HSE gives a (11-20) slab of RuRh3Co2 (space group P3m1) (4.0 Å film) a calculated E_g of 0.0 eV.